DFT results

compound  space group  case  lab value  method  remark  result
IrRh₆In  #123  [001] axis strained uniaxially by +3%  -  r2SCAN  doubtful: two programs disagree under PBEsol  589 nm extinction coefficient 5.572
TiP-type HfAs  P63/mmc  -  -  PBEsol  doubtful: two programs disagree under PBEsol  589 nm extinction coefficient 2.879
Mg₂Sn₂STe₃  #99  -  -  HSE06  doubtful  589 nm extinction coefficient 1.561
In4Al2Sb3As3  P-4m2  -  -  TASK  doubtful  589 nm extinction coefficient 0.380
cubic GeTiO₃  -  -  -  GW (G₀W₀@PBE)  -  589 nm extinction coefficient 0.000
HfZrSnS₃Se₃  #8  using the HfZrTiS₃Se₃ cell parameters  -  rev-vdW-DF2  doubtful  589 nm extinction coefficient 1.773
Li₄CdN₂  #12  (0001) biaxial strain, ε = +2.4%  -  r2SCAN+D4  doubtful  589 nm extinction coefficient 0.214
CsBrI₆  #166  -  -  r2SCAN  doubtful  589 nm extinction coefficient 0.594
Cu₄Al  #198  (001) biaxial strain, ε = +3%  -  r2SCAN  doubtful  589 nm extinction coefficient 4.141
copper trifluoride  #12  -  -  SOGGA11-X  -  589 nm extinction coefficient 0.000
MoSn₂O₆  #136  -  -  r2SCAN  doubtful: two programs disagree under PBEsol  589 nm extinction coefficient 0.038
4H-germanium  #194  under +4.5% shear between [112̄0] and [11̄00]  unstrained Ge (Fd-3m): refractive index 4.02 (infrared range)  TPSS  -  589 nm extinction coefficient 2.010; n at 193 nm 0.793; 193 nm extinction coefficient 2.559